Within DFT-PBEsol, a neutral F interstitial in NaSrVF6 (P312) (27-atom cell) is found to have a total spin moment per cell of 5 Bohr magnetons and a largest local magnetic moment (spin contribution) of 1.375 Bohr magnetons.
Within MS1, a film with its surfaces parallel to the (101) planes of TaRu5Si4 (about 9 Å thick (on the ordered crystal's own axes), with Ir for the outermost Ru) is found to have an E_vac − EF of 4.8 eV.
A neutral V-on-Mg antisite in Mg3VO4 (Pm-3m) (32-atom cell, from the pure elements) was studied in DFT-r2SCAN, where its defect formation energy equals 1.6 eV.
A substitutional As impurity at the Ge site in SnPtGe (F-43m) (1 in 8) was studied in PET-OMAD-S (machine-learned potential), where its substitutional energy equals 0.1 eV.
Within DFT-PBEsol, HfO2(100) surface (Pmn2_1) (8.5 Å film) is found to have an ionization potential (IP) of 5.2 eV.
Within DFT-r2SCAN, In4NP2As(010) surface (Cm) (8.0 Å film) is found to have an average nearest-neighbor distance of 2.338 Å, a slab thickness d between the centres of the outermost atoms of 7.145 Å and a shortest interatomic distance d_min of 2.079 Å.
CaMgGe(100) surface (Pnma) (11.1 Å film) was studied in DFT-HSE06, where its average nearest-neighbor distance equals 2.854 Å, its slab thickness d between the centres of the outermost atoms equals 10.47 Å and its shortest interatomic distance d_min equals 2.690 Å.
Within DFT-r2SCAN, Lu5Ir2(001) surface (C2/c) (10.4 Å film) is found to have an average nearest-neighbor distance of 2.702 Å, a slab thickness d between the centres of the outermost atoms of 9.053 Å and a shortest interatomic distance d_min of 2.587 Å.
A substitutional Se impurity at the S site in KCrS2O8 (P-3) (1 in 6) was studied in DFT-PBEsol, where its total spin moment per cell equals 9 Bohr magnetons and its largest local magnetic moment (spin contribution) equals 2.479 Bohr magnetons.
Within DFT (LDA), a neutral Se vacancy in CrSeBr (P3m1) (27-atom cell, from the pure elements) (remark: doubtful: it includes the strain energy of another functional's geometry) is found to have a defect formation energy of 3.0 eV.
Within DFT-PBEsol, a substitutional Cd impurity at the Ir site in K2NaIrH6 (Fm-3m) (1 in 4) is found to have a calculated width of the largest electronic gap close to EF of 1.786 eV and a calculated electronic gap between occupied and empty levels of 0.000 eV.
Within DFT-r2SCAN, SrReO3 (C2/m) is found to have a cell volume per atom of 15 Å³/atom.
Within PBEsol+DMFT, Fe2ZnAl (I4/mmm) is found to have a max. long-lived d moment (PM state) of 1.679 Bohr magnetons and an instantaneous d-shell moment (maximum over sites) of 2.204 Bohr magnetons.
A substitutional Ce impurity at the Nb site in palmierite-type Ba3Nb2O8 (1 in 4) was studied in DFT-PBEsol, where its total spin moment per cell equals 1 Bohr magnetons and its largest local magnetic moment (spin contribution) equals 0.232 Bohr magnetons.
Within DFT-HSE06, a film with its surfaces parallel to the (001) planes of Sc2Zr2N3 (about 11 Å thick (on the ordered crystal's own axes), with Ti for the outermost Zr) is found to have a mean density of states in a window of roughly ±0.2 eV centred on EF of 0.285 states/eV per atom, a spin polarisation near the Fermi level of 24.06 % and a largest local magnetic moment (spin contribution) of 0.646 Bohr magnetons.
LuBiO2 (R-3m) was studied in MACE-MPA-0 (machine-learned potential) (remark: without LO-TO splitting), where its highest Γ-point phonon frequency equals 547 cm⁻¹.
A substitutional Se impurity at the Sb site in InGaPSb (P3m1) (1 in 9) was studied in DFT-PBEsol (remark: doubtful), where its substitutional energy equals -0.4 eV.
Within DFT (LDA), CrMn2Co (P4/mmm) (remark: doubtful) is found to have a magnetic moment of 1.2 Bohr magnetons per atom.
Within rVV10, a nanosheet of Hf4SnSe9Te (Cm) (2 layers) is found to have a mean density of states in a window of roughly ±0.2 eV centred on EF of 0.182 states/eV per atom.
AlGaO2 (Imm2) was studied in r2SCAN0, where its calculated band gap equals 4.8 eV.
Within DFT-HSE06, In6NP5 (Pmm2) is found to have a calculated width of the largest electronic gap close to EF of 0.372 eV and a calculated electronic gap between occupied and empty levels of 0.372 eV.
Within DFT-HSE06, TiVW(100) surface (P4/nmm) (10.8 Å film) is found to have a mean density of states in a window of roughly ±0.2 eV centred on EF of 0.807 states/eV per atom.
A nanosheet of Sb2STe2 (Pm) (2 layers) was studied in r2SCAN+rVV10 (remark: doubtful), where its ionization potential (IP) equals 5.3 eV.
PdAg2F5(110) surface (C2/c) (9.6 Å film) was studied in DFT-PBEsol, where its average nearest-neighbor distance equals 2.056 Å, its slab thickness d between the centres of the outermost atoms equals 8.491 Å and its shortest interatomic distance d_min equals 1.938 Å.
Within WC, Ge5S2SeTe2(010) surface (Cm) (5.9 Å film) (remark: doubtful: it includes the strain energy of another functional's geometry) is found to have a surface energy σ of 0.5 J/m².
Within DFT-PBEsol, Ti3Co4Zn (C2/m) is found to have a length of lattice vector a of 7.108 Å, a cell parameter along the b axis of 4.102 Å, a unit-cell edge length c of 7.127 Å, a density of 7.537 g cm⁻³, an average nearest-neighbor distance of 2.468 Å and an average nearest-neighbor distance around Co (CN = 8) of 2.518 Å.
A substitutional Bi impurity at the vanadium site in V3S4 (P6_3/m) (1 in 12) was studied in DFT-PBEsol, where its substitutional energy equals 4.9 eV.
Within PET-OMAD-S (machine-learned potential), a substitutional Au impurity at the Zn site in hexagonal ZnTe (P6_3mc) (1 in 18) is found to have a substitutional energy of 1.2 eV.
A neutral interstitial H atom in Hf2ZrRhAu2Al3 (Amm2) (36-atom cell, from the pure elements) was studied in DFT-r2SCAN, where its defect formation energy equals 0.1 eV.
Ni3Au2In2(0001) surface (R-3m) (6.7 Å film) was studied in DFT-r2SCAN, where its average nearest-neighbor distance equals 2.530 Å, its slab thickness d between the centres of the outermost atoms equals 5.059 Å and its shortest interatomic distance d_min equals 2.529 Å.
RbKZn2P2 (P-3m1) was studied in DFT-PBEsol, where its calculated minimum direct energy gap equals 0.806 eV.
AuHf(001) surface (P4/nmm) (6.3 Å film) was studied in DFT-r2SCAN, where its mean density of states in a window of roughly ±0.2 eV centred on EF equals 1.871 states/eV per atom.